First-principles data

| compound | symmetry | case | method | V/N [Å³ per atom] |
|---|---|---|---|---|
| KNaLi2Se2 | P4mm | (001)-plane biaxial strain: -2% | DFT (PBE) | 22.7 |
| Na2Fe3PdO6 | R-3m | - | PBE+U | 14.9 |